DFT results

a Si dangling bond (backed by three Si) near the interface of Si2N2O on Si(001), 1.0 Å into the Si from interface 2, total charge 0, reaction: Si-H + HF → Si-F + H2 by r²SCAN (remark: one path at one site in one model; the bonds that change differ from those named; only H's modes are counted, with one too many at the saddle; not checked against measurements) → zero-point correction to the forward barrier (with hydrogen) -0.105 eV, zero-point correction to the forward barrier (with deuterium) -0.075 eV, zero-point correction to the reverse barrier (with hydrogen) -0.027 eV, zero-point correction to the reverse barrier (with deuterium) -0.019 eV, zero-point correction to the reaction energy (with hydrogen) -0.078 eV, zero-point correction to the reaction energy (with deuterium) -0.056 eV
gas-phase reaction NbI5 + NH3 → NbI4(NH2) + HI by r2SCAN-D4//PBE0-D3(BJ) (remark: not checked against measurements) → reaction enthalpy at 298 K 29.5 kJ/mol
lanthanum-doped TiO2 anatase with interstitial hydrogen (1 La in place of Ti and 1 H_int in 16 formula units), lowest-energy configuration found, zero stress, space group Pm, axes of the ideal anatase cell with a ≤ b by PBEsol on r2SCAN+rVV10 geometries (remark: not checked against measurements) → mean Born effective charge of Ti along a 6.26 e, mean Born effective charge of Ti along b 6.19 e, mean Born effective charge of Ti along c 5.45 e, mean Born effective charge of La along a 4.55 e, mean Born effective charge of La along b 4.13 e, mean Born effective charge of La along c 4.80 e
a-InGaZnO (In:Ga:Zn = 4:2:3), O atom (bonded to 1 In, 1 Ga and 1 Zn at 1.85 to 2.19 Å), quenched structure 3, no defects by r2SCAN with semicore states (remark: such values missed their lab check; a learned potential made the glass) → quadrupole coupling C_Q of ¹⁷O 5.65 MHz
the gas-phase dissociative ionization e⁻ + Te(iPr)F → TeF⁺ + iPr + 2 e⁻ by r2SCAN-D4//ωB97X-D3(BJ) (remark: not checked against measurements) → thermochemical threshold energy at 0 K 11.06 eV
the reactant complex of the gas-phase protolysis Pt(acac)2 + HCOOH → Pt(HCOO)(acac) + Hacac, singlet; Hacac: acetylacetone (enol), acac: acetylacetonate by ωB97X-D3(BJ) → entropy at 298 K and 1 bar relative to the separated reactants -138.7 J/(mol K), total Hirshfeld charge on the first reactant's atoms 0.08 e
H transfer from adsorbed EtCpH to the Rh(211) surface to form adsorbed EtCp, EtCpH: 1-ethylcyclopentadiene by rev-vdW-DF2 (remark: not checked against measurements) → reaction energy (each species adsorbed separately) -0.31 eV
the aqueous conversion of [Hf(C3H6NO2)(OH)3(H2O)] (distorted octahedral, singlet, ligand bound by 1 amine N and 1 carboxyl O) to [Hf(C3H7NO2)(OH)4(H2O)] (octahedral, singlet, ligand bound by 1 carboxyl O, protonated at amine N), balanced by liquid water; ligand, in any protonation state: L-alaninate by LC-ωPBE-D3(BJ)/SMD//B3LYP-D4 with no outer waters (remark: not checked against measurements) → standard Gibbs energy change at 25 °C 19.1 kJ/mol
Sb_6 cluster on the clean Ti-terminated TiN(111) surface, adsorbed without reacting with the surface by r2SCAN+rVV10 (remark: this method missed its lab check; a larger cell may hold a lower, longer shape; the slab's magnetism may be an artefact) → energy of the heaped or upright form less the flat-lying form 4.81 eV
a-InGaZnO (In:Ga:Zn = 3:1:2), O atom (bonded to 2 In, 1 Ga and 1 Zn; 3.11 Å from the defect) at an O vacancy (charge 0; the missing O was bonded to 3 In; nearest metals In at 1.8 Å, In at 1.8 Å, In at 2.1 Å, Ga at 3.6 Å and Zn at 3.7 Å) by LAK on r2SCAN geometries (remark: such values missed their lab check; a learned potential made the glass) → quadrupole coupling C_Q of ¹⁷O 3.72 MHz
HCl on hydroxylated m-HfO2 (-111) with 2.3 on-top OH, 2.3 bridging OH and 2.3 co-adsorbed H2O molecules per nm², intact molecule, surface coverage 0.76 nm^-2 by HSE06-D3//r2SCAN+rVV10 (remark: not checked against measurements; at best metastable, as a reacted form is lower in r2SCAN+rVV10) → adsorption energy (negative if bound) -0.45 eV
a-SiO2 with 4.1 OH/nm², reaction O-H* + (O)2SiHCl* → (O)3SiH* + HCl (later ligand exchange; following O-H* + SiHCl3 → O-SiHCl2* + HCl and then O-H* + O-SiHCl2* → (O)2SiHCl* + HCl; the grafted Si is bonded to two O of the surface), 1.45 nm² supercell by transition-state theory on ωB97M-V//r2SCAN+rVV10 with a CCSD(T) cluster correction (remark: r2SCAN+rVV10 missed its lab check on barriers; may be largely strain; one patch of a glass that a learned potential made) → log10 of the rate constant of crossing the barrier in s⁻¹ (100 °C) -17.0, log10 of the rate constant of crossing the barrier in s⁻¹ (200 °C) -10.8, log10 of the rate constant of crossing the barrier in s⁻¹ (300 °C) -6.7, log10 of the rate constant of crossing the barrier in s⁻¹ (400 °C) -3.9